First-principles data

TaMoCo₆ (I4mm) was studied in EAM (force field), where its shear modulus (Hill average) equals 54.13 GPa, its Young's modulus (Hill average) equals 148.0 GPa, its elastic constant C11 equals 209.4 GPa, its elastic constant C12 equals 179.4 GPa, its elastic constant C13 equals 169.7 GPa and its elastic constant C33 equals 214.5 GPa.